compound & symmetry & case & method & result \\
\hline
Pt$_{2}$Cu$_{3}$Ni$_{3}$ & #69 & - & DFT-r2SCAN & formation energy from the elements -0.07 eV/atom \\
Ti$_{3}$TaIn$_{2}$ & #123 & - & PET-MAD-S 1.6 (machine-learned potential) & bulk modulus K 99 GPa \\
CsKNaSb & #164 & -4.5% uniaxial strain along [11-20] & DFT (LDA) & strain energy 7.256 meV per atom; stress along the uniaxial loading direction (positive for tension) -1.392 GPa \\
ScAgPtZn & #216 & - & DFT-PBEsol & average volume per atom 16.2 Å^3/atom \\
In$_{4}$GaAs$_{3}$Sb$_{2}$ & #160 & +1% biaxial strain in the (11-20) plane & PET-OMAD-S (machine-learned potential) & lowest q = 0 optical phonon frequency ν$_{opt}$ (minus sign if imaginary) 26.64 cm-1 \\
MnP-type PtGe & #62 & - & DFT (LDA) & DOS near E$_{F}$ (about ±0.4 eV) 0.278 states/eV per atom \\
VIr$_{2}$Zn & #123 & -1% biaxial strain in the (001) plane & r2SCAN+rVV10 & DOS near E$_{F}$ (about ±0.2 eV) 0.725 states/eV per atom; mean magnitude of the group velocity on the Fermi surface 5.099 10⁵ m/s \\
ordered Hf$_{0.75}$Ti$_{0.25}$O$_{2}$ & #215 & - & PET-OMAD-S (machine-learned potential) & aggregate compressional wave velocity V$_{P}$ 5.636 km/s; polycrystalline shear wave velocity 2.292 km/s; Debye temperature Θ$_{D}$ from the average sound velocity 352.4 K \\